When an isolated neutral Cl–Bi atom pair (zero of energy at infinitely separated atoms, lowest electronic state obtained) is calculated with scalar-relativistic MP2 (remark: not checked against measurements; lacks spin-orbit coupling, which matters here), the interaction energy (1 Å apart) is 177.3 eV, the interaction energy (1.1 Å apart) is 118.9 eV, the interaction energy (1.2 Å apart) is 80.25 eV, the interaction energy (1.3 Å apart) is 53.85 eV, the interaction energy (1.4 Å apart) is 35.51 eV and the interaction energy (1.5 Å apart) is 22.76 eV.
We ran rev-vdW-DF2 on the reaction Mo((CH3)3CNH)(NH3)* → Mo((CH3)3CNH)(NH2)* + H* on Mo/N-terminated β-Mo2N(001) (remark: this method puts whole depositions too far uphill; the program warned about an electronic state) and found that its reaction energy (each species adsorbed separately) is -1.16 eV.